DFT results

Calculations on a lone Co adatom on the Al-alloyed Cu(100) surface, with Al in 25% of top-layer sites with transition-state theory on RPBE with r2SCAN+rVV10's prefactor (remark: not checked against measurements; the added element's arrangement is assumed; the prefactor is assumed, and may be tenfold off) yield a rate per path of exchange with a surface atom (25 °C) of 0.48 s⁻¹, a rate per path of exchange with a surface atom (100 °C) of 190 s⁻¹, a rate per path of exchange with a surface atom (250 °C) of 170000 s⁻¹ and a rate per path of exchange with a surface atom (400 °C) of 7.5e+06 s⁻¹.